{"formula": "CsScSe2", "sg": "R-3m", "case": "temperature: 300, bands: hse06, carriers: electrons, doping: 19", "xc": "strained cells' stresses (r2SCAN+rVV10)", "longitudinal modulus used as AMSET input [GPa]": 81}
{"formula": "Ir1 O9 Ra3 Sc2", "sg": "P-3m1, trigonal", "xc": "HSE06", "calculated minimum vertical gap between the valence and conduction bands [eV]": 1.37}